{"compound": "hydrogen-passivated Si(100)-2×1 surface with a single H on every dimer atom", "system": "surface Si atom (bonded to 3 Si, and to Sn of the adsorbate; level with the adsorbate-free surface's top heavy atom) beside the adsorbed product of the step Si-H* + Sn(NMe2)4 → Si-Sn(NMe2)3* + HNMe2, coverage 0.85 per nm²", "method": "HSE06 ΔSCF on r2SCAN+rVV10 geometries", "remark": "its lab check passed, but had no case like this; the product may have lower forms", "core-level Si 2p3/2 binding energy (from the vacuum level of the adsorbate-free surface, calibrated to one measured line) [eV]": 104.09, "core-level Si 2p3/2 binding-energy shift (relative to the substrate's own line) [eV]": 0.18}
{"compound": "silylated SiO2 (α-cristobalite, (101) face) with 2.4 –OSi(CH₃)₃ and 2.4 residual OH per nm²", "system": "surface Si atom (bonded to O and 2 C, and to F of the adsorbate; 1.4 Å below the adsorbate-free surface's top heavy atom; one of 2 alike) beside reacted ClF3 (split into CH3Cl (with CH3 from the slab, with no bond to the surface), CH3F (with CH3 from the slab, with no bond to the surface) and 2 × F (on Si)), coverage 0.61 per nm²", "method": "PBEsol ΔSCF on r2SCAN+rVV10 geometries", "remark": "its lab check passed, but had no case like this; one of several forms of this termination; other products may be lower", "core-level Si 2p3/2 binding energy (from the vacuum level of the adsorbate-free surface, calibrated to one measured line) [eV]": 106.71, "core-level Si 2p3/2 binding-energy shift (relative to the substrate's own line) [eV]": -0.87}
{"compound": "clean NiSi(010) surface (indexed in Pnma with b as the shortest axis)", "system": "surface Si atom (bonded to 4 Ni and Si, and to C of the adsorbate; 0.2 Å above the adsorbate-free surface's top heavy atom) beside reacted ZnMe2 (split into CH3Zn (on Ni and Si) and CH3 (on Si)), coverage 0.89 per nm²", "method": "RPBE ΔSCF on r2SCAN+rVV10 geometries", "remark": "its lab check passed, but had no case like this; the thin slab distorts; the surface is metastable, as it has a lower form; other products may be lower", "core-level Si 2p3/2 binding energy (from the Fermi level, calibrated to one measured line) [eV]": 99.45, "core-level Si 2p3/2 binding-energy shift (relative to the substrate's own line) [eV]": -0.22}